DFT results

## Ga2TeSe (space group P63mc)
rev-vdW-DF2 results
mean electron effective mass: 0.09 electron masses